Within rev-vdW-DF2, adsorbed C6H6 on Ni(111) is found to have a zero-point energy change on adsorption (ΔZPE) of -0.05 eV, a Bader net charge Q_ads of -0.28 e, a Δφ on adsorption at 0.85 nm² per adsorbate of -1.19 eV and a top harmonic vibrational frequency of the adsorbed species of 3046 cm^-1.
Within rev-vdW-DF2, RhCl3/RhAl(110) with mixed Al/Rh termination (remark: some starts fell apart, so it may be short-lived) is found to have a zero-point energy change on adsorption (ΔZPE) of 0.02 eV, a Bader net charge Q_ads of -1.73 e, a Δφ on adsorption at 1.01 nm² per adsorbate of 0.26 eV and a top harmonic vibrational frequency of the adsorbed species of 271 cm^-1.
CH3OH adsorbed on Rh(111) was studied in rev-vdW-DF2, where its zero-point energy change on adsorption (ΔZPE) equals 0.05 eV, its Bader net charge Q_ads equals 0.06 e, its Δφ on adsorption at 1.01 nm² per adsorbate equals -0.79 eV and its top harmonic vibrational frequency of the adsorbed species equals 3541 cm^-1.
SiCl3N(CH3)2 adsorbed on Co/Si-terminated CoSi2(110) was studied in rev-vdW-DF2, where its zero-point energy change on adsorption (ΔZPE) equals 0.01 eV, its Bader net charge Q_ads equals -0.02 e, its Δφ on adsorption at 1.21 nm² per adsorbate equals -0.46 eV and its top harmonic vibrational frequency of the adsorbed species equals 3035 cm^-1.